Crystal  System  Method  Remark  ΔE<sub>rxn</sub> for the ligand-uptake step [eV]
F-terminated m-HfO<sub>2</sub>(-111) (18.3 F nm⁻²)  reaction Hf(CH3COO)* + F* + CH3COOH(g) → Hf(CH3COO)2* + HF(g) at a top Hf atom (originally bonded to 6 F; already out on the surface, 6.3 Å from its lattice site), 1.31 nm² supercell with the surface rebuilt  HSE06-D3(BJ)//r²SCAN+rVV10  not checked against measurements; the surface has many rebuilt forms, and lower ones may exist; the surface is metastable, as it has a lower form  -0.34